DFT results

polar Pca2₁ orthorhombic HfO2, (001)-oriented film under +2% epitaxial (biaxial) strain, coherent switching by the shift-across (SA) path through Pbcm | r2SCAN+rVV10 (remark: this method missed its lab check; real films switch at far lower fields) | theoretical intrinsic coercivity from the steepest slope of the polarization-reversal path, forward 16.7 MV/cm | theoretical intrinsic coercivity from the steepest slope of the polarization-reversal path, backward 16.7 MV/cm
pair of neutral Ne and Sn atoms in vacuum, lowest electronic state found, relative to the separated-atom limit | scalar-relativistic LDA (remark: not checked against measurements) | pair potential V(r) at r = 1.1 Å 53.75 eV | pair potential V(r) at r = 1.2 Å 33.43 eV | pair potential V(r) at r = 1.3 Å 20.89 eV | pair potential V(r) at r = 1.4 Å 13.16 eV | pair potential V(r) at r = 1.5 Å 8.344 eV | pair potential V(r) at r = 1.6 Å 5.318 eV
reaction RuOI2(g) + e⁻ → RuOI(g) + I⁻(g) | CCSD(T)//ωB97X-D3(BJ) (remark: not checked against measurements; some of this molecule's thresholds have a large triples correction; a ground state's spin is unsure) | thermochemical reaction threshold ΔE(0 K) -0.33 eV
the reaction RhO(acac)* → RhO* + acac* on Rh(111), acac: acetylacetonate | harmonic transition-state theory on r2SCAN+rVV10//rev-vdW-DF2 (remark: the same calculation in rev-vdW-DF2 missed its lab check on barriers; DFT didn't follow the whole path; the slab's lower magnetic state isn't used) | log10(kf/s⁻¹) at 200 °C 0.1 | log10(kf/s⁻¹) at 300 °C 2.5 | log10(kf/s⁻¹) at 400 °C 4.1 | log10 of the reverse rate constant in s⁻¹ at 300 °C, per site at unit coverages 8.8
gaseous La(SH)3, name: tris(sulfanyl)lanthanum | B2GP-PLYP-D3(BJ)//ωB97X-D3(BJ) (remark: not checked against measurements) | vertical IE 9.21 eV | adiabatic ionisation potential (AIP) 8.32 eV | VEA 1.12 eV | adiabatic electron affinity Eea 1.30 eV | negative-ion vertical detachment energy 1.62 eV
reaction Ni(EtCp)2* → Ni(EtCp)* + (EtCp)* on Al/Ni-terminated NiAl(110) | harmonic transition-state theory on r2SCAN+rVV10//rev-vdW-DF2 (remark: the same calculation in rev-vdW-DF2 missed its lab check on barriers; the saddle is mainly another motion than the bond's breaking) | log10(kf/s⁻¹) at 200 °C 4.4 | log10(kf/s⁻¹) at 300 °C 5.8 | log10(kf/s⁻¹) at 400 °C 6.9 | log10 of the reverse rate constant in s⁻¹ at 300 °C, per site at unit coverages -8.5 | log10 γ at 300 °C, γ = reaction probability per gas-surface collision -4.5
CO adsorbed on hydroxylated wurtzite ZnO(0001) with 5.6 bridging OH per nm², molecular adsorption, coverage 0.92 nm⁻² | rev-vdW-DF2//r2SCAN+rVV10 (remark: not checked against measurements; the slab has an unscreened polarization field; a bond of the surface opens) | adsorbate binding energy Eb (more negative = stronger binding) -0.86 eV
clean Si0.5Ge0.5(001)-2×1, band of the symmetric Ge-H stretch of GeH3 bonded to Si (one mode per cell) at the reacting site after the step GeH4(g) → GeH3* + H* (at the two atoms of one dimer (bare Si and bare Si)), cell area 2.5 nm² | rev-vdW-DF2 (remark: not checked against measurements; the product may have lower forms) | IR band intensity per simulation cell (electric field along the surface normal) 18 km/mol
interstitial N2 in amorphous In-Ga-O (In:Ga = 1:1), next to a void, where at charge 0 it settles as molecular N2, both N atoms lacking metal bonds, Fermi level at the bottom of the conduction band, N2 gas as the reference state | DFT-r2SCAN (remark: a learned potential made the glass; not checked against measurements; without dispersion; one site in one model) | charged-state formation energy (q = 0) 1.04 eV
pristine (010) facet of Pnma NiSi (smallest lattice constant b), surface Ni atom (bonded to 4 Si; level with the surface's top heavy atom; one of 4 alike) | r2SCAN on r2SCAN+rVV10 geometries (remark: the thin slab distorts; the surface is metastable, as it has a lower form) | Bader charge on Ni in the ground state -0.56 e | Bader charge of Ni with the core hole (hole charge included) -0.13 e
polar o-HfO2 with 6.25% of the cations replaced by Si, (001) thin film under 0% epitaxial strain, equal biaxial, one Hf30Si2O64 SQS supercell, single-domain, Cartesian 1 along the longest lattice vector of the polar cell, 3 along +P with fluorite as the zero of polarization | DFT (LDA) (remark: not checked against measurements) | clamped-film piezoelectric coefficient d33,f along the film normal -4.49 pm/V
SiH3F adsorbed on Mo(110) | r2SCAN+rVV10//rev-vdW-DF2 (remark: the same calculation in rev-vdW-DF2 missed its lab check) | adsorption energy ΔE_ads (exothermic negative) -2.85 eV | ΔE_form with HF, SiH4 and H2 gases as the energy reference -4.00 eV
wurtzite GaN with a proton bonded to N at its 180° (10-10) domain wall, inversion domain boundary of zigzag IDB* type, charge state +1, wall area per defect 99 Å², wall advancing as a flat plane | r2SCAN+rVV10 (remark: not checked against measurements; uncorrected for its images' field, which can attract the wall) | Ea for the wall step through the defect, easier direction 2.687 eV | domain-wall step barrier through the defect, harder direction 3.403 eV | largest overall uphill energy for the domain wall to get past the defect, easier of the two directions 4.088 eV | overall DW propagation barrier across the defect site (harder direction) 4.148 eV
AlN(10-10) slab with each top Al terminated by a single NH2 and each top N by a single H, Si atom (in ClH2Si; bonded to 2 H and Cl, and to 2 N of the surface) of the adsorbed product of the step N-H* + SiH2Cl2 → N-SiH2Cl* + HCl, adsorbed at a surface density of 1.08 × 10¹⁴ per cm² | r2SCAN ΔSCF on r2SCAN+rVV10 geometries (remark: its lab check passed, but had no case like this; the product may have lower forms) | EB(Si 2p3/2) (adsorbate-free surface E_vac = 0, calibrated to one experimental line) 105.13 eV
amorphous indium gallium oxide with an atomic In:Ga ratio of 2:1, O atom (bonded to 1 In and 3 Ga; 3.79 Å from the defect) at an O vacancy (charge +2; the missing O was bonded to 3 In and 1 Ga; nearest metals Ga at 2.1 Å, In at 2.4 Å, In at 2.6 Å, Ga at 3.2 Å and In at 3.3 Å) | DFT-r2SCAN (remark: not checked against measurements; a learned potential made the glass; without the cell's charged background, about 0.2 eV higher per unit of positive charge; with the core hole its sign may differ) | initial-state contribution to the O 1s binding energy shift from the average over O atoms in the defect-free film 0.75 eV | O 1s binding energy shift in the initial-state approximation, relative to the same atom without the defect 0.29 eV
gaseous Pd(allyl)F, name: (allyl)fluoropalladium | ωB97M-V without VV10//ωB97X-D3(BJ) (remark: not checked against measurements) | α_iso (static, electronic) 9.68 Å³